Simulation summary

compound & system & theory & remark & result \\
\hline
W(110) with one top-layer W atom replaced by Ge & - & BEEF-vdW on rescaled rev-vdW-DF2 geometries & the same calculation in rev-vdW-DF2 missed its lab check on pure metals & formation energy of substitutional Ge on the W site (referenced to the elemental solids) -1.10 eV; segregation energy ΔE_seg referenced to a like site 4.4 Å beneath the surface (negative values favour this site) -2.32 eV \\
Si-terminated IrSi(011) surface with one Si atom at 1.5 Å depth replaced by S & b < a < c setting, S relaxes off-site & BEEF-vdW on rescaled rev-vdW-DF2 geometries & the same calculation in rev-vdW-DF2 missed its lab check on pure metals & substitution energy of S for Si (S referenced to gas-phase H2S minus H2, Si to solid Si) 1.31 eV \\
Ge in place of one Mo atom in the top plane of the stepped Mo(321) surface & - & RPBE on rescaled rev-vdW-DF2 geometries & the same calculation in rev-vdW-DF2 missed its lab check on pure metals & formation energy of substitutional Ge on the Mo site (referenced to the elemental solids) -1.85 eV; segregation energy ΔE_seg referenced to a like site 4.0 Å beneath the surface (negative values favour this site) -2.03 eV \\
O_Ni defect 0.5 Å beneath the Ni/Si-terminated (111) surface of NiSi & b < a < c setting, O relaxes off-site & r2SCAN+rVV10 on rescaled rev-vdW-DF2 geometries & the same calculation in rev-vdW-DF2 missed its lab check on pure metals & substitutional formation energy (O from H2O(g) − H2(g), Ni to ferromagnetic solid Ni) 0.07 eV \\
Ge substituting for one Al atom at a depth of 2.7 Å in Al-terminated γ-TiAl(110) & indexed on the four-atom unit cell & r2SCAN+rVV10 on rescaled rev-vdW-DF2 geometries & the same calculation in rev-vdW-DF2 missed its lab check on pure metals; the slab may have a lower magnetic state & formation energy of substitutional Ge on the Al site (referenced to the elemental solids) -0.22 eV; segregation energy ΔE_seg referenced to a like site 5.5 Å beneath the surface (negative values favour this site) 0.08 eV \\
Ir_Cu defect 4.1 Å below the Cu(111) surface & - & RPBE on rescaled rev-vdW-DF2 geometries & the same calculation in rev-vdW-DF2 missed its lab check on pure metals & formation energy of substitutional Ir on the Cu site (referenced to the elemental solids) 0.18 eV \\
B-doped stepped Ir(211) (one dopant atom on the Ir site 4.6 Å below the surface) & B displaced from the lattice site after relaxation & RPBE on rescaled rev-vdW-DF2 geometries & the same calculation in rev-vdW-DF2 missed its lab check on pure metals & substitution energy of B for Ir (B referenced to gas-phase BH3 minus 3/2 H2, Ir to solid Ir) 0.67 eV \\
O in place of one Mo atom 2.4 Å below the Si-terminated Mo3Si(110) surface & O relaxes off the site & rev-vdW-DF2 & this method missed its lab check on pure metals & substitution energy of O for Mo (O referenced to gas-phase H2O minus H2, Mo to solid Mo) 2.43 eV; segregation energy ΔE_seg referenced to a like site 4.1 Å beneath the surface (negative values favour this site) -0.27 eV \\
B_Ti in C49-TiSi2(021) (Si termination, site depth 4.5 Å) & axes a < c < b, B relaxes off the site & r2SCAN+rVV10 on rescaled rev-vdW-DF2 geometries & the same calculation in rev-vdW-DF2 missed its lab check on pure metals; the real surface would probably be partly covered by its own adatoms; a host atom moved far off its site & substitution energy of B for Ti (B referenced to gas-phase BH3 minus 3/2 H2, Ti to solid Ti) 3.36 eV \\
Ru-doped stepped Rh(211) (one dopant atom on the Rh site 4.5 Å below the surface) & - & r2SCAN+rVV10 on rescaled rev-vdW-DF2 geometries & the same calculation in rev-vdW-DF2 missed its lab check on pure metals; the slab may have a lower magnetic state & formation energy of substitutional Ru on the Rh site (referenced to the elemental solids) 0.06 eV \\
Sb_Pd defect 1.9 Å below the Pd(100) surface & - & RPBE on rescaled rev-vdW-DF2 geometries & the same calculation in rev-vdW-DF2 missed its lab check on pure metals & substitution energy of Sb for Pd (Sb referenced to gas-phase SbH3 minus 3/2 H2, Pd to solid Pd) -3.01 eV; segregation energy ΔE_seg referenced to a like site 3.9 Å beneath the surface (negative values favour this site) -0.07 eV \\
single Sb-for-Mo substitution 5.0 Å under the terminating Si plane of tetragonal MoSi2(112) & - & r2SCAN+rVV10 on rescaled rev-vdW-DF2 geometries & the same calculation in rev-vdW-DF2 missed its lab check on pure metals & substitution energy of Sb for Mo (Sb referenced to gas-phase SbH3 minus 3/2 H2, Mo to solid Mo) 4.82 eV \\
As_Al defect 2.1 Å beneath the Al/Co-terminated (110) surface of CoAl & - & r2SCAN+rVV10 on rescaled rev-vdW-DF2 geometries & the same calculation in rev-vdW-DF2 missed its lab check on pure metals; the slab may have a lower magnetic state & substitution energy of As for Al (As referenced to gas-phase AsH3 minus 3/2 H2, Al to solid Al) 0.38 eV; segregation energy ΔE_seg referenced to a like site 4.1 Å beneath the surface (negative values favour this site) -0.54 eV \\
substitutional Ge at the Cu site 3.5 Å below the Al-terminated θ-CuAl2(001) surface & - & BEEF-vdW on rescaled rev-vdW-DF2 geometries & the same calculation in rev-vdW-DF2 missed its lab check on pure metals & formation energy of substitutional Ge on the Cu site (referenced to the elemental solids) 1.26 eV \\
Cl in place of one Ru atom 2.1 Å below the Ru(0001) surface & - & RPBE on rescaled rev-vdW-DF2 geometries & the same calculation in rev-vdW-DF2 missed its lab check on pure metals & formation energy of substitutional Cl on the Ru site relative to HCl(g) − 1/2 H2(g) and Ru(s) 4.85 eV; segregation energy ΔE_seg referenced to a like site 4.2 Å beneath the surface (negative values favour this site) 0.02 eV \\
Pt_Ir defect 0.3 Å beneath the Al/Ir-terminated (110) surface of IrAl & - & RPBE on rescaled rev-vdW-DF2 geometries & the same calculation in rev-vdW-DF2 missed its lab check on pure metals & formation energy of substitutional Pt on the Ir site (referenced to the elemental solids) -0.63 eV; segregation energy ΔE_seg referenced to a like site 4.4 Å beneath the surface (negative values favour this site) -0.81 eV \\
Mg_Si defect 2.6 Å beneath the Si-terminated MnP-type RhSi(011) surface & indexed with b < a < c & BEEF-vdW on rescaled rev-vdW-DF2 geometries & the same calculation in rev-vdW-DF2 missed its lab check on pure metals & formation energy of substitutional Mg on the Si site (referenced to the elemental solids) 1.13 eV; segregation energy ΔE_seg referenced to a like site 4.2 Å beneath the surface (negative values favour this site) -0.30 eV \\
Br_Al defect 2.5 Å beneath the Al/Sc-terminated (111) surface of Al3Sc & - & rev-vdW-DF2 & this method missed its lab check on pure metals; metastable, as the impurity lies over 1 eV lower away from the site & formation energy of substitutional Br on the Al site relative to HBr(g) − 1/2 H2(g) and Al(s) 1.13 eV; segregation energy ΔE_seg referenced to a like site 4.9 Å beneath the surface (negative values favour this site) -0.39 eV \\
Al-terminated Al3Ta(110) surface with one Al atom at 1.1 Å depth replaced by C & C displaced from the lattice site after relaxation & rev-vdW-DF2 & this method missed its lab check on pure metals & ΔE_f(C_Al) vs. CH4(g) − 2 H2(g) and solid Al 3.49 eV; segregation energy ΔE_seg referenced to a like site 4.0 Å beneath the surface (negative values favour this site) 0.38 eV \\
B in place of one Si atom in the top plane of the Ru/Si-terminated CsCl-type RuSi(110) surface & - & BEEF-vdW on rescaled rev-vdW-DF2 geometries & the same calculation in rev-vdW-DF2 missed its lab check on pure metals & substitution energy of B for Si (B referenced to gas-phase BH3 minus 3/2 H2, Si to solid Si) 1.21 eV; segregation energy ΔE_seg referenced to a like site 4.2 Å beneath the surface (negative values favour this site) 0.40 eV \\
Si-terminated ZrSi2(021) surface with one Si atom at 5.3 Å depth replaced by C & axes c < a < b & r2SCAN+rVV10 on rescaled rev-vdW-DF2 geometries & the same calculation in rev-vdW-DF2 missed its lab check on pure metals & ΔE_f(C_Si) vs. CH4(g) − 2 H2(g) and solid Si 4.53 eV \\
Zn_Ta defect 2.2 Å below the Ta(110) surface & - & BEEF-vdW on rescaled rev-vdW-DF2 geometries & the same calculation in rev-vdW-DF2 missed its lab check on pure metals & formation energy of substitutional Zn on the Ta site (referenced to the elemental solids) 0.75 eV; segregation energy ΔE_seg referenced to a like site 4.6 Å beneath the surface (negative values favour this site) 0.30 eV \\
Al-terminated Al3Ti(110) surface with one Al atom at 4.0 Å depth replaced by B & - & r2SCAN+rVV10 on rescaled rev-vdW-DF2 geometries & the same calculation in rev-vdW-DF2 missed its lab check on pure metals & substitution energy of B for Al (B referenced to gas-phase BH3 minus 3/2 H2, Al to solid Al) 0.51 eV \\
Si-terminated NiSi2(111) surface with one Si atom at 3.0 Å depth replaced by Zn & - & r2SCAN+rVV10 on rescaled rev-vdW-DF2 geometries & the same calculation in rev-vdW-DF2 missed its lab check on pure metals & formation energy of substitutional Zn on the Si site (referenced to the elemental solids) -0.37 eV; segregation energy ΔE_seg referenced to a like site 4.6 Å beneath the surface (negative values favour this site) 0.03 eV \\